DFT results

[drift-diffusion with HSE06 capture coefficients and radiative matrix elements] Ba in 10 nm of Al7Ga14In15N36: log₁₀ η_int at 10 A/cm² = -0.392 %
[drift-diffusion with HSE06 capture coefficients and radiative matrix elements] Sr–As in 25 nm of Ga20In16N36: log₁₀ η_int at 10 A/cm² = -0.864 %
[drift-diffusion with HSE06 capture coefficients and radiative matrix elements] Hg in a 4 nm thick Ga22In14N36 layer: log₁₀ η_int at 10 A/cm² = 1.88 %
[drift-diffusion with HSE06 capture coefficients and radiative matrix elements] Ca in a 6 nm thick Ga19In17N36 layer: log₁₀ η_int at 10 A/cm² = 1.86 %
[drift-diffusion with HSE06 capture coefficients and radiative matrix elements] Ca in 4 nm of Ga24In12N36: log₁₀ η_int at 10 A/cm² = 1.89 %